Simulation summary

According to DD-PBE0, H_i in a-In-Sn-Zn-O (In:Sn:Zn = 3:1:2) (145-atom model no. 5, E_F = E_CBM, chemical potential from ½H2) (remark: a learned potential made the glass; not checked against measurements; includes a lasting rearrangement of the glass) has a formation energy at the most stable site (charge -1, as a hydroxyl beside two trapped electrons) of 0.01 eV.

According to r2SCAN+rVV10, the reaction N-H* + AlCl3 → N-AlCl2* + HCl (first ligand exchange) on TiN(111), with a full layer of NH in the places of the next N (0.93 nm² cell) has a length of the new Al-N bond in the product of 1.86 Å.

According to B3LYP-D4/C-PCM, the aqueous-phase hydrolysis of the Sn-O linkage by H3O⁺ in the Sn(OH)2F-OSn(OH)3 cluster representing SnO2 (extra explicit H2O: 3, etchant: 1 mol/L, reaction type: hydrolysis) (remark: this method missed its lab check; the metal has fewer neighbors than in many solids, so may react far more easily than its film; the metal may hold too few waters; ωB97M-V's barriers on metals are below measured ones; forms with a further bridge, which can be much lower, were left out) has a Gibbs energy rise at 25 °C (between the two points that set ωB97M-V's barrier) of 50.4 kJ/mol.

According to rev-vdW-DF2, the Langmuir–Hinshelwood step NH3* + I* → NH2* + HI* on the (110) surface of Mo precovered with 6.2 I per nm² (simulation cell of 1.12 nm² in the surface plane) (remark: this method missed its lab check on clean surfaces' barriers; the barrier may be too high, as the path starts above the reactants' lowest state) has an activation barrier from the separately adsorbed reactants of 1.91 eV and a reverse activation barrier from the separately adsorbed products of 0.36 eV.

At the HSE06 level, sodium on the cadmium site next to a cadmium-site vacancy in zinc-blende CdTe [#216] (most stable geometry for each charge state) (remark: the pair may not be bound; not checked against measurements) shows a change in formation energy at a hydrostatic volume change of -1.5% (charge -3, Fermi level at the valence band top) of -84 meV, a change in formation energy at a hydrostatic volume change of +1.5% (charge -3, Fermi level at the valence band top) of 58 meV, a change in formation energy at -2% biaxial strain in the (001) plane in the most favourable orientation (charge -3, Fermi level at the valence band top) of -268 meV, a change in formation energy at +2% biaxial strain in the (001) plane in the most favourable orientation (charge -3, Fermi level at the valence band top) of -246 meV, a change in formation energy at -1% strain under uniaxial stress along [110] in the most favourable orientation (charge -3, Fermi level at the valence band top) of -141 meV and a change in formation energy at +1% strain under uniaxial stress along [110] in the most favourable orientation (charge -3, Fermi level at the valence band top) of -61 meV.

At the HSE06 level, cadmium on the gallium site next to scandium on the gallium site in wurtzite GaN [#186] (charge 0, spin 1/2, about Cs symmetry, nucleus: Sc with 4 N at 2.04 to 2.07 Å, part of the defect, 5.2 Å from the atom with the most spin) (remark: transition-metal guests' couplings missed their lab check) shows a principal ⁴⁵Sc hyperfine value (smallest in size) of 4.66 MHz, a principal ⁴⁵Sc hyperfine value (middle in size) of 4.98 MHz, a principal ⁴⁵Sc hyperfine value (largest in size) of 10.5 MHz and a core-polarization part of the isotropic ⁴⁵Sc hyperfine coupling of -0.62 MHz.

At the rev-vdW-DF2//r2SCAN+rVV10 level, the reaction MeOH → OMe* + H* (dissociative adsorption) on bare anatase TiO2(101) (1.16 nm² cell) (remark: not checked against measurements) shows an adsorption energy before reaction (negative if bound) of -1.04 eV and a reaction energy (from the separated reactants to the product) of -0.79 eV.

According to r2SCAN, a Zn atom (neighbours O at 1.87, 1.87 and 1.98 Å; nearest metal In at 3.12 Å; 2.34 Å from the defect) at an O vacancy (charge +2; the missing O was bonded to 1 In and 3 Zn; nearest metals Zn at 2.2 Å, In at 2.2 Å, Zn at 2.3 Å, Zn at 2.3 Å and In at 2.8 Å) in amorphous indium gallium zinc oxide with an atomic ratio of In:Ga:Zn = 5:1:3 (remark: such values missed their lab check; a learned potential made the glass) has a quadrupole coupling C_Q of ⁶⁷Zn of 49.3 MHz and a field-gradient asymmetry η of 0.56.

According to r2SCAN, O-site N near the a-HfO2/a-In3GaZn2O8 interface (0.5 Å from interface 1 in a-HfO2, coordinated by 2 Hf, 1 In and 1 Zn) (remark: one site in one model; a metastable level in HSE06; includes a wider rearrangement of the stack; not converged with the cell's size; the same calculation in HSE06 missed its lab check) has a transition level above valence band of amorphous In3GaZn2O8 (+4/+3) of 0.96 eV, a transition level above valence band of amorphous In3GaZn2O8 (+4/+2) of 0.40 eV and a transition level above valence band of amorphous In3GaZn2O8 (+2/+1) of 0.55 eV.

According to HSE06 ΔSCF on r2SCAN+rVV10 geometries, an O atom (bonded to C and Hf; accepting an H bond from O; one of 2 alike) of intact adsorbed Hf(OMe)4 on hydroxylated (-111) face of monoclinic-phase ZrO2 bearing 4.5 bridging OH groups per square nanometer (areal coverage of 0.75 per square nanometer) (remark: its lab check passed, but had no case like this; a bond of the surface opens) has a core-level O 1s binding energy (from the vacuum level of the adsorbate-free surface, calibrated to one measured line) of 535.64 eV and a core-level O 1s binding-energy shift (relative to the substrate's own line) of 1.01 eV.

At the r2SCAN level, an O atom (bonded to 2 Ga and 1 Zn; 2.88 Å from the defect) at an O vacancy (charge +2; the missing O was bonded to 1 Ga and 3 Zn; nearest metals Zn at 2.2 Å, Zn at 2.4 Å, Zn at 2.8 Å, Ga at 2.9 Å and Ga at 3.1 Å) in gallium zinc oxide (amorphous, 1 Ga per 5 Zn) (remark: not checked against measurements; a learned potential made the glass; includes a lasting rearrangement of the glass; without the cell's charged background, about 0.2 eV higher per unit of positive charge; with the core hole its sign may differ) shows an initial-state O 1s binding-energy shift (relative to its element's mean in the defect-free film) of 0.27 eV and an initial-state O 1s binding-energy shift (relative to the same atom without the defect) of 0.25 eV.

At the HISS level, chlorine on the carbon site next to a hydrogen interstitial in 4H-SiC (at the h site of C, total magnetic moment 1 μ_B for q = +1 and 0 μ_B for q = 0, metastable configuration for q = +1) (remark: this method missed its lab check) shows a transition level above valence band (+1/0) of 2.96 eV and a transition level below conduction band (+1/0) of 0.72 eV.